| crystal | symmetry | system | theory | computed band gap [eV] |
|---|---|---|---|---|
| HgCd5S3TeSe2 | Cm, No. 8 | -2.4% biaxial strain in the (001) plane | r2SCAN meta-GGA | 0.53 |